Computed values

CdHf2C in R-3m
functional: DFT-r2SCAN
remark: doubtful
Fermi-surface average of v_F: 4.539 10⁵ m/s

AuRaSeF in P4/nmm
functional: DFT-HSE06
calculated electronic band gap: 1.1 eV

FeSc2KO6 in R-3, fixed KLa2FeO6 cell
functional: PBEsol+SOC
net magnetization: 0.3 Bohr magnetons per atom

Sc5ZrC3 in Cm
functional: PET-OMat-S (machine-learned potential)
isotropic shear modulus μ (Hill approximation): 45.93 GPa
aggregate Young's modulus Y (VRH): 115.5 GPa
Γ-point frequency of the computational cell's topmost phonon branch: 545.1 1/cm
mixing energy relative to Sc2C and Zr2C in the R-3m structure: 6.912 meV per atom
ν_H: 0.257
polycrystalline P-wave velocity: 6.180 km s⁻¹

RbHS in Cmcm, at 1.5 GPa
functional: DFT-PBEsol
remark: without LO-TO splitting
highest-frequency Γ mode without LO–TO splitting: 2524 1/cm

CoRuY4 in I422
functional: HSE03
lowest zone-center optical phonon frequency (negative if imaginary): 60.51 1/cm

Pd7V in I4/mmm, +1% axial strain in the [110] direction
functional: DFT-PBEsol
remark: without LO-TO splitting
highest-frequency Γ mode without LO–TO splitting: 230 1/cm

ZnMgY4 in P4/mmm
functional: OFR2
electronic DOS in a window of about ±0.2 eV centered on the Fermi energy: 1.359 states/eV per atom